DFT results

ZrNbRuC in P-6m2, (11-20) surface, 6.2 Å film by r2SCAN => electronic density of states near the Fermi level (within about 0.2 eV) 0.553 states/eV per atom
Sr2AuAg3Al4 in C222 by r²SCAN+SOC => electronic density of states near the Fermi level (within about 0.4 eV) 0.452 states/eV per atom
W-Rh compound WRh3 in P63/mmc, Sr-for-Rh substitution, 8.33% Sr-doped by r2SCAN => electronic density of states near the Fermi level (within about 0.4 eV) 0.744 states/eV per atom
Nb-Pd-Cu compound NbPd6Cu in P4/mmm, neutral Pd on the Cu site, 32-atom supercell by HSE06 => electronic density of states near the Fermi level (within about 0.4 eV) 0.500 states/eV per atom
KH4F5 in C2/c by WC => calculated maximum gap around the Fermi energy 7.811 eV, calculated highest occupied to lowest unoccupied eigenvalue gap 7.811 eV
La-Gd-Cd compound La3GdCd12 in P-6m2 by r2SCAN => volume per atom 25.4 Å^3/atom
HfZrS2Se2 in C2/m, free-standing 2D crystal, 5L by r²SCAN+D3(BJ) => CBM depth below vacuum 5.21 eV
Sr2Zn4GeSi3 in P-4m2, In-for-Si substitution (4-fold site), substitution level 1/12 by SCAN+rVV10 (remark: doubtful: it includes the strain energy of another functional's geometry) => energy of substitution -0.22 eV
Ir-Rh-Co compound Ir8Rh2Co in C2/m, (001) face, film 5.8 angstroms in thickness by PBEsol => WF 4.82 eV
strontium lead telluride (SrPb2Te3) in P-3m1, (11-20) face, film 9.2 angstroms in thickness by sX-LDA => calculated band gap 1.72 eV
Pb3ZnSTe3 in Amm2, (110) surface, 10.3 Å film by HSE06 => calculated band gap 1.62 eV
Nb-W-Mo compound NbW3Mo8 in Cmmm, vanadium-for-Mo substitution (next to 6 Mo and 2 Nb), 4.17% V-doped by SCAN+rVV10 (remark: doubtful) => electronic density of states near the Fermi level (within about 0.4 eV) 0.473 states/eV per atom